Calculated properties

When PF adsorbed on the Si-terminated Mo5Si3(110) surface is calculated with rev-vdW-DF2, the shortest adsorbate-to-substrate P–Mo bond distance is 2.41 Å and the F–P bond length in the adsorbate is 1.66 Å.